* sphalerite zinc telluride, Ge_Zn center, total magnetic moment 1 μB for q = +1 and 0 μB for q = 0: HSE06 hybrid DFT (remark: such values missed their lab check) ΔE_rel at q = +1, initial geometry q = 0 0.25 eV, HR factor, q = +1, starting at the q = 0 geometry 16, effective phonon energy at charge +1, +1/0 configuration coordinate 14 meV, ΔE_rel at q = 0, initial geometry q = +1 0.27 eV, HR factor, q = 0, starting at the q = +1 geometry 18, effective phonon energy at charge 0, +1/0 configuration coordinate 14 meV
* diffusion of the interstitial B in bulk C11b MoSi2: r2SCAN meta-GGA (remark: not checked against measurements) barrier to migration 2.15 eV